Calculations on hexagonal Pd2Ge [P-62m] (+3% biaxial strain in the (0001) plane, other dimensions held) with HISS yield a calculated VBM–CBM gap of 0.00 eV.
Calculations on Ta2Sr2O7 [Cmcm] (strained +1.12% in shear between [100] and [001]) with HSE06 yield a calculated VBM–CBM gap of 4.42 eV. When unstrained Ta2Sr2O7 (Cmcm) is measured, the band gap is 4.6 eV (powder).
Calculations on Sn2CdZnP2As2 [C2] ([001] axis strained by +3%, remaining dimensions unchanged) with HSE06 yield a calculated VBM–CBM gap of 0.71 eV.
Calculations on TiTeSe [Cm] with HSE06+D3(BJ) yield a calculated VBM–CBM gap of 0.00 eV.
With GGA-PBEsol, we obtain for Cd5S3Te2 [I-4m2] a calculated VBM–CBM gap of 0.44 eV. Experiment gives CdS0.6Te0.4 (alloy) an optical gap of 1.54 eV (film, direct allowed transition, Tauc plot).
With HSE06, we obtain for FeMn2Si3 [Cmmm] a calculated VBM–CBM gap of 0.00 eV.
With HISS+SOC, we obtain for Zn2BaSi2 [P-3m1] a calculated VBM–CBM gap of 0.00 eV.
Calculations on BSiAsN4 [R3] with r²SCAN (remark: doubtful: two programs disagree under PBEsol) yield a calculated VBM–CBM gap of 4.39 eV.
With B3LYP, we obtain for C40 CrSi2 [P6222] a calculated VBM–CBM gap of 1.73 eV. Experiment gives it a band gap of 0.3 eV (300 K).
Calculations on HfHgF6 [R-3] with DD-RSH-CAM yield a calculated VBM–CBM gap of 9.96 eV.
Calculations on TaScB4 [Immm] with HSE06 yield a calculated VBM–CBM gap of 0.00 eV.
Calculations on GeAs2Te4 [R-3m] with r²SCAN+rVV10 yield a calculated VBM–CBM gap of 0.25 eV.
Calculations on CaSr3N2Cl2 [R-3m] with TASK yield a calculated VBM–CBM gap of 2.63 eV.
Calculations on Cd4SSe3 [R3m] (+1% equibiaxial strain in (0001)) with HISS yield a calculated VBM–CBM gap of 1.96 eV.
Calculations on AlIn4AsP4 [R3m] with SOGGA yield a calculated VBM–CBM gap of 0.55 eV.
With r²SCAN+D3(BJ)-ATM, we obtain for FrRbK2OBr2 [I4mm] a calculated VBM–CBM gap of 1.36 eV.